Simulation summary

The O_N-v_N complex in cubic BN (charge +1, spin 1/2, about Cs symmetry, nucleus: B with 4 N at 1.54 to 1.57 Å, 2.3 Å from the atom with the most spin, mean of 2 alike) was studied in DD-PBE0 on HSE06 geometries (remark: this charge is never the stable one), where its isotropic ¹¹B hyperfine coupling constant equals 16.2 MHz, its dipolar hyperfine coupling T of ¹¹B (A∥ = a_iso + 2T) equals 0.96 MHz, its ¹¹B quadrupolar coupling constant CQ equals 0.21 MHz and its spin density integrated over the atom's Voronoi cell equals 0.011 electrons.